Computed values

r2SCAN meta-GGA gives interstitial Si in Ta2GaC MAX phase (P63/mmc) a binding energy Eb of one inserted Si atom of -1.71 eV, a volume change on inserting one Si atom of 7.4 Å3 and a ΔM_tot of the cell on adding one Si atom of 0.00 Bohr magnetons. r2SCAN meta-GGA predicts that silicon in an interstitial position in tetragonal Be3ZnO4 (No. 121) has a binding energy Eb of one inserted Si atom of -7.69 eV, a volume change on inserting one Si atom of 22.5 Å3 and a ΔM_tot of the cell on adding one Si atom of 0.00 Bohr magnetons. r2SCAN meta-GGA predicts that silicon in an interstitial position in hexagonal Mg5Pr (No. 191) (remark: with the framework broken) has a binding energy Eb of one inserted Si atom of 0.41 eV. r2SCAN meta-GGA gives silicon in an interstitial position in hexagonal close-packed Ni a binding energy Eb of one inserted Si atom of -1.88 eV, a volume change on inserting one Si atom of 18.7 Å3 and a ΔM_tot of the cell on adding one Si atom of -2.1 Bohr magnetons. r2SCAN meta-GGA gives interstitial Si in Hf2Ta2C3 (C2/m) a binding energy Eb of one inserted Si atom of -2.03 eV, a volume change on inserting one Si atom of 12.6 Å3 and a ΔM_tot of the cell on adding one Si atom of 0.00 Bohr magnetons. r2SCAN meta-GGA predicts that silicon in an interstitial position in tetragonal GaPt6Ti (No. 123) (remark: with the framework broken) has a binding energy Eb of one inserted Si atom of -1.62 eV. r2SCAN+U predicts that silicon in an interstitial position in monoclinic Fe4La2Ba6O15 (No. 9) (remark: with one Fe atom pushed out of its site, with the framework broken) has a binding energy Eb of one inserted Si atom of 1.38 eV. r2SCAN meta-GGA gives silicon in an interstitial position in wolframite-type NbScO4 (No. 13) a binding energy Eb of one inserted Si atom of -2.69 eV, a volume change on inserting one Si atom of 14.0 Å3 and a ΔM_tot of the cell on adding one Si atom of 2 Bohr magnetons. r2SCAN meta-GGA gives silicon in an interstitial position in trigonal Zr3C2N (No. 164) a binding energy Eb of one inserted Si atom of -6.23 eV, a volume change on inserting one Si atom of 15.4 Å3 and a ΔM_tot of the cell on adding one Si atom of 0.00 Bohr magnetons.